First-principles data

Within PBEsol, a (100) slab of Bi$_{2}$CoLa$_{4}$ (space group No. 139) (thickness t = 5.0 Å) is found to have a surface energy per unit area of 0.75 J m⁻².